nickel selenide (NiSe) (Fm-3m)
functional: DFT-PBEsol
density of states N(E) averaged over approximately EF ± 0.2 eV: 0.726 states/eV per atom
mean magnitude of the group velocity on the Fermi surface: 7.063 10⁵ m/s

cobalt nickel silicide (Co2NiSi6) (Immm)
functional: DFT-r2SCAN
density of states N(E) averaged over approximately EF ± 0.2 eV: 0.221 states/eV per atom

LiIn (Fd-3m)
functional: DFT-r2SCAN
density of states N(E) averaged over approximately EF ± 0.2 eV: 0.139 states/eV per atom

Nb (Fm-3m)
functional: DFT-r2SCAN
density of states N(E) averaged over approximately EF ± 0.2 eV: 1.359 states/eV per atom
mean magnitude of the group velocity on the Fermi surface: 5.256 10⁵ m/s

intermetallic HfAgGa2 (P4/mmm), (001) biaxial strain, ε = -3%
functional: revTPSS
density of states N(E) averaged over approximately EF ± 0.2 eV: 0.322 states/eV per atom
mean magnitude of the group velocity on the Fermi surface: 7.147 10⁵ m/s

La2ScTiO6 (P4/mmm), at 8 GPa
functional: DFT-PBE
density of states N(E) averaged over approximately EF ± 0.2 eV: 0.405 states/eV per atom
near-EF spin polarization: 10.97 %

tungsten vanadium carbide (W2V3C5) (I-4m2), in the W2Si3C5 lattice
functional: SCAN
density of states N(E) averaged over approximately EF ± 0.2 eV: 0.551 states/eV per atom

Mn2SeTe (P-6m2)
functional: DFT-PBEsol
remark: doubtful
density of states N(E) averaged over approximately EF ± 0.2 eV: 0.105 states/eV per atom

TaHf2S4Se2 (P-3m1)
functional: optB88-vdW
density of states N(E) averaged over approximately EF ± 0.2 eV: 0.285 states/eV per atom

CdGeP2 (R3m)
functional: r2SCAN+D3(BJ)
density of states N(E) averaged over approximately EF ± 0.2 eV: 0.214 states/eV per atom

VW3 (Cmmm), -0.5% biaxial strain in the (001) plane
functional: PBE+SOC
density of states N(E) averaged over approximately EF ± 0.2 eV: 0.457 states/eV per atom

tungsten carbide (WC) (P6_3mc), in the WN lattice
functional: PW91
remark: doubtful
density of states N(E) averaged over approximately EF ± 0.2 eV: 0.239 states/eV per atom
mean magnitude of the group velocity on the Fermi surface: 3.690 10⁵ m/s